First-principles data

crystal; method; remark; rate per path of the adatom exchange mechanism with a surface-layer atom at 25 °C [s⁻¹]; rate per path of the adatom exchange mechanism with a surface-layer atom at 100 °C [s⁻¹]; rate per path of the adatom exchange mechanism with a surface-layer atom at 250 °C [s⁻¹]; rate per path of the adatom exchange mechanism with a surface-layer atom at 400 °C [s⁻¹]
Cu adatom (single) on Cu(100), top layer Cu_3Al in composition; transition-state theory on r2SCAN+rVV10; "not checked against measurements; the added element's arrangement is assumed; the prefactor is assumed, and may be tenfold off"; 0.00047; 0.74; 3200; 340000